Simulation summary

Q: What does transition-state theory on r2SCAN+rVV10 give for the reaction MoOF4 → MoOF3* + F* at a full inhibitor layer of bis(dimethylamino)dimethylsilane (bound by SiMe2(NMe2)2 → SiC6H17N2* + ½ H2; 2.0 per nm²) on bare molybdenum(110) (1.54 nm² surface unit cell, gas-phase pressure of 10 Pa) (remark: not checked against measurements; the inhibitors move aside, over an unknown barrier; with estimated vibrations)?
A: The Arrhenius activation energy at 400 °C, relative to the adsorbed state is 0.38 eV, the log10(ν / s⁻¹) of the reaction out of the adsorbed state at 400 °C is 13.2, the log10 of the first-order rate constant for reaction of the adsorbed species, in s⁻¹, at 400 °C is 10.4, the log10 of the backward rate constant (s⁻¹) at 400 °C is 9.4 and the log10 of the forward rate per site in s⁻¹ at 400 °C, ignoring the reverse reaction is 4.2.

Task: estimate the LAK on r2SCAN geometries result for an O atom (bonded to 4 Zn; 3.58 Å from the defect) at an O vacancy holding two H (charge 0; as two H on metals; the missing O was bonded to 4 Zn; nearest metals Zn at 1.7 Å, Zn at 1.8 Å, Zn at 2.8 Å, Zn at 2.9 Å and Zn at 3.7 Å) in amorphous gallium-zinc oxide (1:5 Ga:Zn) (remark: such values missed their lab check; a learned potential made the glass).
Answer: ¹⁷O C_Q 1.52 MHz

Task: estimate the harmonic transition-state theory on r2SCAN+rVV10//rev-vdW-DF2 result for CHNH* -> CNH* + H* on RhSi(011) with the MnP structure, Si-terminated, in the b < a < c setting (remark: the same calculation in rev-vdW-DF2 missed its lab check on barriers).
Answer: log10 kf(200 °C) in s⁻¹ 0.1, log10 kf(300 °C) in s⁻¹ 2.4, log10 kf(400 °C) in s⁻¹ 4.0 and log10 of the reverse rate coefficient in s⁻¹ per surface site at 300 °C, for unit coverages of the reacting species 8.1

Q: What does scalar-relativistic CCSD(T) give for an isolated pair of neutral Cs and La atoms (lowest electronic state found, spin-unrestricted) (remark: unlike r2SCAN's)?
A: The net number of unpaired spins at a separation of 0.9 Å is 0.00, the net number of unpaired spins at a separation of 1 Å is 0.00, the net number of unpaired spins at a separation of 1.3 Å is 2, the net number of unpaired spins at a separation of 1.5 Å is 2, the net number of unpaired spins at a separation of 1.6 Å is 2 and the net number of unpaired spins at a separation of 1.8 Å is 2.

Q: What does transition-state theory on optB88-vdW//r2SCAN+rVV10 give for the reaction NH2* + aniline → NHPh* + NH3 on aminated m-HfO2(001) (3.8 μ-NH2 and 3.8 μ-OH per nm²) (1.06 nm² surface unit cell, gas-phase pressure of 10 Pa) (remark: r2SCAN+rVV10 missed its lab check on sticking probabilities; the slab has a lower form)?
A: The Arrhenius activation energy at 250 °C, relative to the adsorbed state is 0.76 eV, the log10 of the first-order rate constant for reaction of the adsorbed species, in s⁻¹, at 250 °C is 5.6, the log10 of the backward rate constant (s⁻¹) at 250 °C is 12.3 and the log10 of the fraction of impinging molecules that react at 250 °C is -3.9.

Q: What does transition-state theory with Eckart tunneling on r2SCAN-D4//ωB97X-D3(BJ) give for the gas-phase reaction HfCpCl3 + SiH(NH2)3 → HfHCl3 + Si(NH2)3(cyclo[CHCHCHCHCH]) (second reactant: a molecular model of a hydride on nitride; surface modeled: silicon nitride) (remark: not checked against measurements; another of the model's groups binds in the highest saddle, which may lie too low)?
A: The decadic logarithm of the reaction rate constant in cm³ per molecule per second at 100 °C in the high-pressure limit is -34.9, the decadic logarithm of the reaction rate constant in cm³ per molecule per second at 200 °C in the high-pressure limit is -30.4, the decadic logarithm of the reaction rate constant in cm³ per molecule per second at 300 °C in the high-pressure limit is -28.0 and the decadic logarithm of the reaction rate constant in cm³ per molecule per second at 400 °C in the high-pressure limit is -26.4.

Q: What does PBE0-D3(BJ)//ωB97X-D3(BJ) give for the gas-phase dissociation ZnCl2(PMe3) → ZnCl2 + PMe3 (remark: not checked against measurements)?
A: The energy required to break the bond at T = 0 K is 1.13 eV.

Task: estimate the HSE06 (relaxed in HSE06) + transition-state theory with r2SCAN prefactors result for a-In-Ga-Zn-O (In:Ga:Zn = 2:2:1) containing an H_i defect (S2 (168-atom structural model)) (remark: a learned potential made the glass; the activation energy is too high, to judge by measurements).
Answer: activation energy Ea for diffusion of the defect with charge +1 between 100 and 400 °C 1.42 eV and Arrhenius pre-exponential of the diffusivity as log10(D0 in cm²/s), q = +1, T = 100–400 °C -1.1